Formula  Symmetry  Case  Method  Remark  Formation enthalpy [eV]
Ti3Al  P63/mmc  neutral H interstitial, 24-atom cell, Al-rich  PBEsol  -  -0.83
wurtzite BeTe  -  neutral native beryllium interstitial, 48-atom cell, Be-rich growth conditions  MACE-MPA-0 (machine-learned potential)  -  2.29
Hf1 Zr1  #187  neutral zirconium vacancy, 36-atom cell, Hf-rich growth conditions  MACE-MPA-0 (machine-learned potential)  -  2.47
Ge3 N8 Si3  #146  neutral antisite silicon on the germanium sublattice, 28 atoms per supercell, pure elements as reference  PBE  doubtful: it includes the strain energy of another functional's geometry  -2.60
moncheite (PtTe2)  -  neutral hydrogen interstitial, 27-atom cell, Te-rich growth conditions  rev-vdW-DF2  doubtful: it includes the strain energy of another functional's geometry  1.01
S3 Sn2 Te1  #156  neutral sulfur vacancy (site 2 of 3), 24 atoms per supercell, pure elements as reference  LDA  doubtful: it includes the strain energy of another functional's geometry  1.25
RuCuAl2  Amm2  neutral Cu-on-Al antisite (next to 6 Cu and 2 Ru), 24-atom cell, from the pure elements  PET-OMAD-S (machine-learned potential)  -  0.85
As1 In1  #156  neutral indium vacancy, 36-atom supercell at +2% equibiaxial strain parallel to (0001), In-rich growth conditions  MACE-MPA-0 (machine-learned potential)  -  2.13
Hf1 O8 Ti2 Zr1  #3  neutral copper interstitial, 36 atoms per supercell, pure elements as reference  r²SCAN  doubtful: it includes the strain energy of another functional's geometry  2.36
Pt3Cd  Pm-3m  neutral Cd vacancy, 32-atom cell, Pt-rich  r²SCAN  -  0.99
Ge1 O4 Sn1  #65  neutral germanium vacancy, 24 atoms per supercell, pure elements as reference  LDA  doubtful: it includes the strain energy of another functional's geometry  11.74
In1 Sb1  #156  neutral indium vacancy, 36-atom cell, In-rich growth conditions  SevenNet-0 (machine-learned potential)  -  1.22
Ge1 S2 Si1 Zr2  #115  neutral germanium vacancy, 24 atoms per supercell, pure elements as reference  WC  doubtful: it includes the strain energy of another functional's geometry  2.04
Cd1 S4 Zn3  #215  neutral antisite zinc on the cadmium sublattice, 32 atoms per supercell, pure elements as reference  PBE  -  -0.43
B1 W2  #140  neutral tungsten vacancy, 24-atom cell, W-rich growth conditions  MACE-MPA-0 (machine-learned potential)  -  2.94
SnPtSe4  P-3m1  neutral Sn-on-Se antisite (next to 3 Pt), 24-atom cell, from the pure elements  r2SCAN+D3(BJ)  -  0.79